Simulation summary

When a Ga atom (bonded to 4 O; 3.05 Å from the defect) at interstitial H (charge -1; as H on metal; nearest metals Ga at 1.6 Å, Ga at 1.9 Å, Ga at 2.6 Å, Ga at 2.9 Å and Ga at 3.0 Å) in non-crystalline In-Ga oxide of metal composition In:Ga = 1:5 is calculated with LAK on r2SCAN geometries (remark: such values missed their lab check; a learned potential made the glass; usually not the lowest form at this charge), the NQCC C_Q for Ga-71 is 17.0 MHz.
We ran DD-PBE0 on HSE06 geometries on a rhenium atom occupying a gallium lattice site (Re_Ga) in hexagonal GaN (charge +3, spin 1/2, about Cs symmetry, nucleus: Ga with 4 N at 1.92 to 2.08 Å, 3.28 Å from the atom with the most spin, mean of 2 alike) and found that its ⁶⁹Ga nuclear quadrupole coupling eQV_zz/h is 41.2 MHz and its site spin magnetisation (Voronoi-cell integration) is 0.011 electrons.
We ran DFT-PBEsol on the band of the bend of CH bonded to two C and Ir (mixed with the skeletal bend at CH bonded to two C and Ir; the 2nd highest in wavenumber of 5 such; one mode per cell) at the reacting site after the step O-H* + Ir(MeCp)(chd) → O-Ir(chd)* + MeCpH (chd = 1,3-cyclohexadiene) on Q³ α-cristobalite SiO2(101) surface (4.9 SiOH nm⁻²) (A_cell = 1.6 nm²) (remark: such values missed their lab check in r2SCAN+rVV10; the product may have lower forms) and found that its ω_harm is 999 cm⁻¹.
We ran r2SCAN+rVV10 on the reaction In-O + H2S → In-SH + H-O of one molecule with one In-O bond in glassy In2O3 (for a single typical 2.1 Å bond, target In 5-fold coordinated by O, leaving O 4-fold by In at 99°, 106° and 126° to the bond) (remark: a learned potential made the glass; other bonds change too; includes a lasting rearrangement of the glass) and found that its ΔE_ZPE (free gas + empty glass → pre-reactive complex) is 0.13 eV, its change in zero-point energy from the isolated gas molecule and empty glass to the transition state is 0.07 eV and its zero-point contribution to the energy of reaction (referenced to the isolated molecule and pristine glass) is 0.20 eV.
When interstitial H (charge 0; as unbonded H; nearest metals Ga at 2.4 Å, Ga at 2.7 Å, Ga at 2.8 Å, Ga at 2.9 Å and Ga at 3.0 Å) in non-crystalline Ga2O3 is calculated with DFT-HSE06 (remark: not checked against measurements; a learned potential made the glass), the energy above the mean of the adjacent charge states, positive if this form is never stable, only the hydride counted at -1 is 2.04 eV.
When an MFM capacitor at V = 0 (film: Pca21 ZrO2 (111), both electrodes: Ru (0001)) (6 cation planes thick, hcp Ru strained to fit the film, abrupt single-domain model, polarization counted from cubic fluorite, with 1 O added for each outermost cation at its top interface, polarized away from the top interface, at the interface that the polarization points toward) is calculated with r2SCAN+rVV10 (remark: not checked against measurements), the interfacial O–Ru contact density (O in the film, Ru in the electrode) is 6.6 per nm², the minimum distance between O in the film and Ru in the electrode is 2.04 Å, the average O(film)–Ru(electrode) contact distance is 2.08 Å, the interfacial Zr–Ru contact density (Zr in the film, Ru in the electrode) is 30.6 per nm², the minimum distance between Zr in the film and Ru in the electrode is 3.00 Å and the average Zr(film)–Ru(electrode) contact distance is 3.39 Å.
We ran DFT-r2SCAN on a free-standing 3.11 nm thick (111) film of Ir [Fm-3m] (14 atomic layers, 300 K, current along [10-1], by projection on atomic spheres) and found that its fraction of the ballistic conductance carried by surface states (more than 75% of their weight within 5 Å of the surface) is 3 %.
When the silver–fluorine complex (Ag_Zn–F_O) in B4 ZnO (charge 0, atom: O with 3 Zn at 1.91 to 1.93 Å and 1 Ag at 2.23 Å, 2.2 Å from the defect) is calculated with HSE06 ΔSCF on r2SCAN geometries (remark: such values missed their lab check), the binding-energy shift of the O 1s photoemission peak from its position in the defect-free material is -0.62 eV.
When the reaction AlCpI2* → AlI2* + (Cp)* on Al/Rh-terminated RhAl(110) is calculated with harmonic transition-state theory on rev-vdW-DF2 (remark: this method missed its lab check on barriers; a pose with a barely broken bond is lower; the barrier may be far too high, as the path may not begin at the reactant's lowest pose; only an estimate, as no saddle converged), the base-10 logarithm of the per-site reverse rate constant in s⁻¹ at 300 °C and unit coverages is 9.3.
We ran r2SCAN ΔSCF on r2SCAN+rVV10 geometries on a C atom (bonded to 3 F and C) of intact adsorbed CF3COOH on Co(0001) (clean surface) (adsorbed at a surface density of 1.19 × 10¹⁴ per cm²) (remark: not checked against measurements) and found that its C 1s CLS (reference: C bonded to 3 F and C in CF3COOH gas, adsorbate-free surface WF added) is -2.70 eV, its initial-state part of the C 1s XPS chemical shift relative to carbon with 3 F and one C as bonded neighbors in CF3COOH vapor (work function of the surface before adsorption added) is -0.16 eV and its final-state term of the C 1s CLS (ref. C bound to 3 F and C in CF3COOH gas, adsorbate-free surface WF added) is -2.54 eV.
We ran r2SCAN ΔSCF on the arsenic–phosphorus complex (As_Te–P_Te) in zinc-blende CdTe (charge +2, atom: As with 1 P at 2.34 Å, 2 Cd at 2.65 to 2.85 Å and 1 Te at 2.71 Å, part of the defect) (remark: such values missed their lab check) and found that its As 3d XPS chemical shift vs. As on the Te site (q = -1) is 2.26 eV, its As 3d BE shift due to initial-state effects, relative to the As-on-Te defect at q = -1 is 2.24 eV and its final-state relaxation contribution to the As 3d BE shift (reference: As on the Te sublattice at charge -1) is 0.02 eV.
When SiH2I2(ads) → SiH2I(ads) + I(ads) on Si-terminated IrSi(011), axes b < a < c, at an Cl precoverage of 8.9 nm⁻² (lateral cell area: 1.57 nm²) is calculated with RPBE//rev-vdW-DF2 (remark: it may split as it lands; DFT didn't follow the whole path; the reactant is unbound in this method, so this means little), the reaction barrier measured from the adsorbed reactant is 2.21 eV.